Calculated properties

crystal & space group & method & result \\
\hline
Br2 Cl4 In2 Ti1 & #12 & r²SCAN+U+rVV10 & average QTAIM charge of In 0.84 e; average QTAIM charge of Ti 2.08 e; average QTAIM charge of Br -0.59 e; average QTAIM charge of Cl -0.65 e \\
Br5 Cd1 Fe1 Rb1 & #15 & r²SCAN+U+rVV10 & average QTAIM charge of Rb 0.86 e; average QTAIM charge of Cd 1.10 e; average QTAIM charge of Fe 1.21 e; average QTAIM charge of Br -0.63 e \\
YMgAl4 & Immm & DFT-r2SCAN & average QTAIM charge of Y 1.40 e; average QTAIM charge of Mg 1.51 e; average QTAIM charge of Al -0.73 e \\
O14 Rb2 Se2 U3 & #2 & DFT-r2SCAN & average QTAIM charge of Rb 0.91 e; average QTAIM charge of U 3.06 e; average QTAIM charge of Se 2.10 e; average QTAIM charge of O -1.08 e \\
La2TiAu3Ge4 & P-4m2 & DFT-r2SCAN & average QTAIM charge of La 1.61 e; average QTAIM charge of Ti 1.23 e; average QTAIM charge of Au -1.06 e; average QTAIM charge of Ge -0.32 e \\
ordered MgZrGa$_{0.5}$Al$_{0.5}$ & #187 & DFT-r2SCAN & average QTAIM charge of Mg 1.49 e; average QTAIM charge of Zr 0.74 e; average QTAIM charge of Ga -2.24 e; average QTAIM charge of Al -2.21 e \\
C$_{14}$H$_{28}$CdN$_{2}$O$_{12}$S$_{2}$ & #2 & r²SCAN+rVV10 & average QTAIM charge of N -1.16 e; average QTAIM charge of H 0.32 e; average QTAIM charge of Cd 1.46 e; average QTAIM charge of C 0.01 e; average QTAIM charge of O -1.37 e; average QTAIM charge of S 4.06 e \\
MnP5O15 & P21/m & r²SCAN+U+rVV10 & average QTAIM charge of Mn 2.15 e; average QTAIM charge of P 3.87 e; average QTAIM charge of O -1.43 e \\